Compound  Space group  Case  Method  Remark  Result
Mg2Ir5GaB2  P4/mbm  r2SCAN structure  LAK + Boltzmann transport with a constant mean free path  the same calculation in r2SCAN missed its lab check  Hall carrier concentration nH at 295 K (from the magnitude of the mean RH) 2.06 ×10²² cm⁻³; 295 K Hall mobility per nm of MFP 1.78 cm2/V·s
bare Cu(111)  -  surface Cu atom (bonded to 9 Cu, and to N and 2 Si of the adsorbate; level with the adsorbate-free surface's top heavy atom) beside intact adsorbed trisilylamine, coverage 1.14 per nm²  r²SCAN on r²SCAN+rVV10 geometries  -  Bader charge on Cu in the ground state 0.08 e; Cu Bader charge (core-hole state, incl. hole charge) 0.58 e